First-principles data

[HSE06 on r²SCAN geometries] In-Ga-Zn oxide (amorphous, 1:3:6 metal atomic ratio), O atom (bonded to 1 In, 1 Ga and 1 Zn; 2.76 Å from the defect) at an O vacancy holding one H (charge +1; as H on metal; the missing O was bonded to 1 In, 1 Ga and 2 Zn; nearest metals Zn at 1.9 Å, Zn at 2.0 Å, Ga at 2.4 Å, In at 2.4 Å and Zn at 2.9 Å) (remark: such values missed their lab check; a learned potential made the glass): ¹⁷O quadrupolar coupling constant C_Q = 5.74 MHz
[DD-RSH-CAM] rhombohedral Bi2Se3 (R-3m), Ag-on-Bi substitution: shortest Ag–Se separation, defect charge -2 = 2.62 Å, off-centre displacement of the Ag atom at charge -2 = 1.02 Å
[B3LYP-D4/C-PCM] second intermediate in the aqueous cleavage of the Si-Si bond of Si(OH)2-Si on an edge of a ten-atom cage cut from silicon and capped with H, as on a (100) face (a cluster model of silicon) by HF2⁻ with NH4⁺, 3 further explicit waters, etchant at 1 mol/L, its parts already together, associative path; at this point: with the bond broken and a new group on the center: Si-Si bond distance (bond to the leaving group) = 4.230 Å, length of the new Si-F bond = 1.630 Å, ∠(new ligand–central atom–leaving group) = 142 °
[HSE06] wurtzite AlN (P63mc), Ni on Al's site, charge +1, spin 1, about C3v symmetry, nucleus: N with 1 Ni at 1.93 Å and 3 Al at 1.94 Å, 1.93 Å from the atom with the most spin (remark: may be spin-contaminated): p-projected spin magnetization within the atom's PAW sphere = -0.176 electrons
[harmonic transition-state theory on RPBE//rev-vdW-DF2] reaction RuF5* + Al* → RuF4* + AlF* on Ru(0001) precovered with 13.8 Al per nm², 1.02 nm² of surface per periodic cell (remark: an adsorbed state may be short-lived; it may split as it lands; the surface itself rearranges; the barrier may be too high, as the path starts above the reactants' lowest state; may be too fast, as any rise to the separated fragments isn't counted; further bonds break past the saddle): log10 k_fwd (s⁻¹ per site, unit coverages) at 200 °C = -2.3, log10 k_fwd (s⁻¹ per site, unit coverages) at 300 °C = 0.4, log10 k_fwd (s⁻¹ per site, unit coverages) at 400 °C = 2.4
[DD-PBE0 on HSE06 geometries] monoclinic ZrO2, Mn-on-Zr substitution, charge -1, spin 2, about C1 symmetry, nucleus: Zr with 7 O at 2.05 to 2.28 Å, 3.13 Å from the atom with the most spin (remark: hardly checked against measurements for such a metal; the isotropic part lacks core polarization): ⁹¹Zr dipolar hyperfine term T (A∥ = a_iso + 2T) = -0.43 MHz
[r²SCAN] amorphous In-Ga-Zn oxide (In:Ga:Zn = 5:1:6), Ga atom (bonded to 4 O; 3.66 Å from the defect) at an O vacancy (charge 0; the missing O was bonded to 2 In and 2 Zn; nearest metals In at 1.8 Å, In at 1.9 Å, Zn at 2.0 Å, Zn at 2.6 Å and Ga at 3.7 Å) (remark: not checked against measurements; a learned potential made the glass; with the core hole its sign may differ): ΔEB(Ga 1s, initial state) with respect to the pristine-film Ga average = 0.37 eV, initial-state Ga 1s core-level shift (CLS) from the same atom's binding energy in the pristine structure = -0.03 eV
[r²SCAN] substitutional fluorine impurity (F_O) in amorphous InGaZnO4, at an O site that in the defect-free host had Ga at 1.92 Å, Zn at 2.00 Å, Ga at 2.11 Å and In at 2.25 Å (remark: a learned potential made the glass; not checked against measurements; one site in one model): Fermi level, counted upwards from the conduction band minimum, at which the ion takes two electrons and parts into a neutral O vacancy and a distant ion (charge +1) = 1.09 eV
[vdW-DF2] WF6 adsorbed on the clean TiC(100) surface, adsorbed without dissociation, 0.82/nm² (remark: at best metastable, as a reacted form is lower in r2SCAN+rVV10): closest bonding distance of adsorbate W to surface C = 2.04 Å
[r²SCAN] alpha-quartz SiO2 (P3221), Ge on Si's site next to a vacancy of O, net spin 1 μB at charge -1 and 0 μB at charge -2 (remark: the same atoms are lower as another defect): mass-weighted lattice relaxation ΔQ between the -1 and -2 charge states = 3.96 amu^½ Å, maximum ionic displacement between the -1 and -2 charge states = 0.39 Å
[DD-PBE0 on HSE06 geometries] argutite (GeO2), Ag-on-Ge substitution, charge 0, spin 1/2, about D2h symmetry, nucleus: Ge with 6 O at 1.82 to 1.92 Å, 3.48 Å from the atom with the most spin, mean of 4 alike (remark: the isotropic part lacks core polarization): isotropic hyperfine coupling A_iso of the ⁷³Ge nucleus = 0.54 MHz, b(⁷³Ge) (hyperfine tensor with A∥ = a + 2b) = -0.39 MHz
[r²SCAN+rVV10//rev-vdW-DF2] HfSi(210) surface reaction CH3CH2CHC* → CH3CHCHC* + H* (Si-terminated slab, cell edges b < c < a) (remark: the same calculation in rev-vdW-DF2 missed its lab check): intrinsic activation energy of the surface step, from the adsorbed reactant = 0.50 eV
[r²SCAN+rVV10] clean Mo(110) surface, band of the C-C stretch of CH3 bonded to C (mixed with the rock of CH3 bonded to C; O-C stretch of CH bonded to two C and O; the lower in wavenumber of 2 such; one mode per cell) at the reacting site after the step AlMe2(OiPr) → AlMe(OiPr)* + Me*, cell covering 1.1 square nanometres (remark: not checked against measurements; the product may have lower forms): IR band intensity per simulation cell (electric field along the surface normal) = 5.4 km/mol
[r²SCAN] In-Ga-Zn oxide (amorphous, 3:1:2 metal atomic ratio), In atom (with a share of the trapped electrons; neighbours O at 2.06, 2.09 and 2.15 Å; nearest metal In at 2.92 Å; 1.46 Å from the defect) at an O vacancy (charge 0; the missing O was bonded to 3 In and 1 Ga; nearest metals In at 1.5 Å, Ga at 1.8 Å, In at 2.3 Å, In at 2.4 Å and Zn at 3.0 Å) (remark: a learned potential made the glass; it may ionize in a larger cell): change in s-orbital occupation in the atomic sphere relative to the same atom in the defect-free structure = 0.13
[PBEsol with spin-orbit coupling] single layer of NbOI2-type HfOF2, after relaxation of an initially polar structure (remark: not checked against measurements; it has no polar well): Ev(Γ) vs. top-surface vacuum level = -6.716 eV, Γ-valley conduction band edge Ec relative to the vacuum level on the upper side = -3.154 eV
[r²SCAN] Ta5N6 (P63/mcm), added Hf atom, having taken the site of one Ta, which it pushed off: QTAIM atomic charge q(Hf) = 2.33 e, μ(Hf) = 0 μB, relaxation volume ΔV_rel = 10.8 Å3, nearest Hf–N separation = 2.10 Å
[HSE06] 4H-SiC, Mg-on-Si substitution neighboring a B-on-C substitution, 4H polytype, charge -2, spin 1/2, on the quasi-cubic site of C and the quasi-cubic site of Si, about C3v symmetry, nucleus: Si with 4 C at 1.82 to 1.91 Å, 4.95 Å from the atom with the most spin, mean of 3 alike: integrated spin magnetization in the atom's Voronoi volume = 0.005 electrons, p-projected spin magnetization within the atom's PAW sphere = 0.002 electrons, d-projected spin magnetization within the atom's PAW sphere = 0.001 electrons
[r²SCAN+rVV10] β-Si3N4(0001) with 6.0 NH2 and 6.0 NH per nm², band of the antisymmetric N-H stretch of NH2 bonded to Si (one mode per cell) at the reacting site before the step N-H* + N-HfCl3* → (N)2HfCl2* + HCl (earlier: HfCl4 binds at N-H and loses Cl as HCl), 1.5 nm² cell (remark: not checked against measurements): IR band intensity per simulation cell (electric field along the surface normal) = 1.5 km/mol
[r²SCAN molecular dynamics] InGaAs2, recoiling In atom, CuAu-ordered zinc blende structure, bonded to 4 As, 144-atom cell at 0 K, kicked about 3° off [100], 56° from pointing at a bonded neighbour, on a line that passes 1.9 Å from the As atom 4.5 Å ahead, one trajectory after a recoil of 18.8 eV: recoil atom kinetic energy after 7.02 fs = 18.16 eV, recoil atom kinetic energy after 11.11 fs = 17.36 eV, recoil atom kinetic energy after 15.31 fs = 16.32 eV, recoil atom kinetic energy after 21.85 fs = 14.85 eV, recoil atom kinetic energy after 33.38 fs = 13.33 eV, recoil atom kinetic energy after 50.39 fs = 12.01 eV
[HSE06 ΔSCF on r²SCAN+rVV10 geometries] amorphous Al2O3 with a surface OH density of 7.2 nm⁻², C atom (bonded to 2 H and 2 C; C-C 1.53 to 1.54 Å) of intact adsorbed BuPO3H2, 0.45 nm⁻² coverage (remark: not checked against measurements; one small patch, and a learned potential made the glass; the surface is metastable, as it has a lower form): core-level C 1s binding-energy shift (relative to C bonded to 2 H and 2 C in gaseous BuPO3H2, 1.52 and 1.53 Å from its heavy neighbours) = -0.21 eV
[r²SCAN on r²SCAN+rVV10 geometries] a vacancy of O at the 180° domain wall on (010) in polar orthorhombic (Pca21) HfO2, with the tetragonal pattern reversed and the polar layers in register, which is locally Pbca, at -2% biaxial strain across the polar axis, charge 0, defect at (0.25, 0.75, 0.25) of the non-polar parent's cell, 3-fold O site, one defect per 52 Å² of wall (remark: not checked against measurements): defect binding energy at the domain wall, where positive values favour binding = 0.018 eV, magnitude of the defect energy difference between the two domains = 0.000 eV
[HSE06] InAlP2 (P-4m2), Ge on In's site (remark: a lower state may be missing; this method missed its lab check): transition level ε(+1/0) measured from the VBM = 1.87 eV, donor ionization energy (+1/0) = 0.40 eV
[r²SCAN-D4//ωB97X-D3(BJ)] product adduct in the gas-phase ligand-exchange reaction of WO2(C2H5)Cl with Zn(C2H5)2 to give WO2(C2H5)2 and Zn(C2H5)Cl, multiplicity = 1 (remark: not checked against measurements): H_rel (298 K, separated reactants as zero) = -107.3 kJ mol⁻¹
[RPBE on rescaled r²SCAN geometries] tetragonal NbAs (I41md), freestanding (112) thin film (t = 1.13 nm), asymmetric slab of 10 atomic layers, ordered O adlayer (3.2 atoms/nm²) on the Nb-terminated top surface (remark: functionals differ widely on its moments): max. site magnetic moment = 0.00 μB
[r²SCAN on HSE06 geometries] cubic Y2O3 (Ia-3), N-on-O substitution neighboring a N-on-O substitution, charge +1, spin 1/2, about C2 symmetry, nucleus: O with 4 Y at 2.23 to 2.35 Å, 3.52 Å from the atom with the most spin, mean of 2 alike (remark: in a test radical the isotropic part was over 25% off the all-electron value): ¹⁷O hyperfine coupling (Axx + Ayy + Azz)/3 = -0.35 MHz, anisotropic ¹⁷O hyperfine coupling constant b (A∥ = a + 2b) = -0.30 MHz
[HSE06] rutile SnO2 (P42/mnm), Zn-on-Sn substitution neighboring a Sb-on-Sn substitution, charge +1, spin 1, about C1 symmetry, nucleus: Sn with 6 O at 2.00 to 2.14 Å, 2.14 Å from the atom with the most spin (remark: the isotropic part lacks core polarization): tin-119 hyperfine tensor eigenvalue with the smallest absolute value = 68.1 MHz, intermediate-magnitude principal component of the tin-119 hyperfine interaction = 69.8 MHz, tin-119 hyperfine tensor eigenvalue with the largest absolute value = 76.9 MHz
[PBEsol] molybdenum diffusion along the coincidence-site-lattice interface between iridium (111) and titanium-terminated TiN(111), 16:13 lattice match, 13.9° rotation, strains of 0.8% and 0.8% in TiN (remark: the same calculation in r2SCAN missed its lab check; an idealized interface; metastable, as the host can rebuild around the defect): E_seg relative to the most stable bulk Ir site (negative = bound) = 0.17 eV
[HISS] SiO2 on Si0.75Ge0.25(001) pseudomorphic to Si, Si dangling bond (backed by two Si and one Ge, a model of the Pb1 centre) with B in place of the Si near the interface, z = 1.0 Å into Si0.75Ge0.25, with z = 0 at interface 1 (remark: one site in one model; not checked against measurements): passivation reaction energy (negative if exothermic) exchanging atoms with α-rhombohedral B and Si (Fermi level at mid-gap of Si0.75Ge0.25) = 0.10 eV
[HSE06] zinc-blende SiGe (F-43m), Ir on Si's site, an ordered alloy, charge 0, spin 1/2, about C3v symmetry, nucleus: Ge with 1 Ir at 2.39 Å and 3 Si at 2.39 Å, 2.39 Å from the atom with the most spin: integrated spin magnetization in the atom's Voronoi volume = 0.166 electrons, integrated s spin density inside the atomic PAW sphere = 0.011 electrons, p-projected spin magnetization within the atom's PAW sphere = 0.078 electrons, d-projected spin magnetization within the atom's PAW sphere = -0.001 electrons
[HSE06 on r²SCAN geometries] cubic Si (Fd-3m), lead on the silicon site at the undissociated 60° dislocation, Burgers vector 1/2⟨110⟩, line along ⟨110⟩, glide plane (111), core structure: glide set, with a 5/7 ring and its core atoms paired along the line, one defect per 15.4 Å of line (remark: the same calculation in r2SCAN missed its lab check): segregation energy to the dislocation with EF at VBM + 0.23 eV, sign chosen so that positive means attraction = 1.00 eV, segregation energy to the dislocation with EF at VBM + 0.73 eV, sign chosen so that positive means attraction = 1.00 eV
[r²SCAN] ZnO with dual cation substitution by Li (25%) and Ga (25%) in the layered-hexagonal (h-BN-type) phase, layers held planar, fully relaxed, single Zn24Li12Ga12O48 SQS (remark: not checked against measurements): energy referenced to the wurtzite polymorph = 77.2 meV per formula unit
[ωB97M-V/SMD//B3LYP-D4] the aqueous oxidation of the Si-Si bond of SiH3-SiH3 (a cluster model of silicon) by HO2⁻, 4 further explicit waters, etchant at 1 mol/L, multistep oxidation (remark: this method missed its lab check): relative electronic energy of the pre-reactive complex (separated reactants set to zero) = -19.3 kJ mol⁻¹, relative electronic energy of TS1 (Si–O bond forming, separated reactants = 0) = -23.4 kJ mol⁻¹, electronic energy of INT (adduct) relative to infinitely separated reactants = -29.8 kJ mol⁻¹, TS2 electronic energy relative to the reactant asymptote, concerted Si-O formation, Si-Si and O-O cleavage with H transfer = 11.9 kJ mol⁻¹, electronic energy ΔE of the product complex referenced to the free reactants = -556.0 kJ mol⁻¹